DFT results

r²SCAN predicts that tetragonal Lu₂OsPd (space group P4/mmm) has a quadrupole coupling size (Os) of 280 MHz and a highest NQR line (Os) of 140 MHz.
r2SCAN with spin–orbit coupling gives p-type carriers in tetragonal HfGa₂ (space group I4₁/amd) (remark: The undoped crystal's own electrons and holes change the coefficient by 10 μV/K or more up to 10²¹ per cm³ at 300 K, up to 10²¹ at 600 K and up to 10²¹ at 900 K, and the second set's often at heavier doping and lower temperature too. Those values hang on the overlap, and on giving electrons and holes the same relaxation time. HSE06 gives these bands no gap) a Seebeck coefficient at 600 K (doping 1e+18 per cm³) of 8 μV/K, a Seebeck coefficient at 600 K (doping 1e+19 per cm³) of 8 μV/K and a Seebeck coefficient at 600 K (doping 1e+20 per cm³) of 8 μV/K.
r2SCAN with spin–orbit coupling gives tetragonal MnNiPtZn (space group I-4m2) an orbital moments (spins along c, Mn) of 0.028 μB and an orbital moments (spins along a, Mn) of 0.027 μB.
r²SCAN predicts that cubic Laves phase NpIr₂ has a field gradient Vzz (Ir) of -25.7 ×10²¹ V/m², a field gradient's asymmetry (Ir) of 0.00, a quadrupole coupling size (Ir) of 507 MHz and a highest NQR line (Ir) of 253 MHz.
r²SCAN predicts that rhombohedral YAuAl₄Si₂ (space group R-3m) has a field gradient Vzz (Au) of 7.64 ×10²¹ V/m², a field gradient's asymmetry (Au) of 0.00, a quadrupole coupling size (Au) of 101 MHz and a highest NQR line (Au) of 50.5 MHz.
r²SCAN gives orthorhombic VWNiIr (space group Pmmm) a quadrupole coupling size (Ir) of 233 MHz and a highest NQR line (Ir) of 123 MHz.
HSE06 with spin–orbit coupling gives p-type carriers in orthorhombic Cu₂CdSnSe₂S₂ (space group Fmm2) a Seebeck coefficient at 600 K (doping 1e+18 per cm³) of 641 μV/K, a Seebeck coefficient at 600 K (doping 1e+19 per cm³) of 444 μV/K, a Seebeck coefficient at 600 K (doping 1e+20 per cm³) of 260 μV/K and a Seebeck coefficient at 600 K (doping 1e+21 per cm³) of 114 μV/K.
DD-RSH-CAM predicts that interstitial Ti (Tiᵢ) in Ruddlesden-Popper Ca₃Ti₂O₇ has a transition level below conduction band (+4/+3) of 0.78 eV.
r²SCAN predicts that trigonal HgGeTeO₆ (space group P312) has a field gradient Vzz (Hg) of -6.18 ×10²¹ V/m², a field gradient's asymmetry (Hg) of 0.00, a quadrupole coupling size (Hg) of 57.8 MHz and a highest NQR line (Hg) of 28.9 MHz.
r2SCAN with spin–orbit coupling gives tetragonal V₂Co₂Zn (space group P4/mbm) an orbital moments (spins along c, Co) of 0.030 μB and an orbital moments (spins along a, Co) of 0.029 μB.
r2SCAN+rVV10 with HSE06 band edges predicts that Bi₂O₂Se (101)/TiO₂ (110) [P4₂/mnm] (remark: this method missed its lab check) has a conduction offset (film less substrate) of 0.03 eV.
HSE06 with a spin-orbit shift gives the MgPSe₃/BiTeBr vdW heterojunction a calculated lower sheet's gap of 1.226 eV and a calculated upper sheet's gap of 3.039 eV.